First-principles data

Q: What does r2SCAN+rVV10 give for Ag1 As1 In1 O5 [P-1, No. 2]?
A: The magnetic moment is 0.00 μB/atom.

Q: What does r2SCAN+U give for Mn1 O2 Zn1 [Pna2_1, No. 33]?
A: The computed minimum direct band gap is 1.21 eV.

Q: What does r2SCAN+U give for As2 Mg1 O6 [P321, No. 150] (without spin polarization)?
A: The computed minimum direct band gap is 2.80 eV.

Q: What does r²SCAN give for Co9 Mn1 Si2 Tm5 Zr1 [P3m1, No. 156] (remark: 4f moments left out)?
A: The largest local moment is 2.92 μB, the saturation magnetisation μ_0M_s is 0.34 T, the magnitude of the spin polarization at the Fermi level is 32 % and the energy of the lowest non-ferromagnetic order relative to the ferromagnetic state is 21 meV per magnetic atom.

Q: What does r2SCAN+rVV10 give for Ge1 O7 Ta2 [C2/c, No. 15]?
A: The cell volume per atom is 10.9 Å³/atom.

Task: estimate the r2SCAN+U result for Mo8 O21 [R-3m, No. 166].
Answer: cell volume per atom 17.2 Å³/atom

Q: What does r2SCAN+rVV10 give for a (105)-oriented surface of Be1 Cu3 Te4 [I-42m, No. 121]?
A: The surface energy γ is 0.58 J m-2.

Q: What does r2SCAN+rVV10 give for Ag2MgGeTe4 [I-42m]?
A: The cell volume per atom is 31.4 Å³/atom.